Formula	Theory	Remark	Average Z*(Al) [e]	Average Z*(Nb) [e]	Average Z*(O) [e]
Al–Nb–O glass (29.2 at.% Al, 7.7 at.% Nb and 63.1 at.% O)	r2SCAN+rVV10	a learned potential made the glass	2.97	5.25	-2.01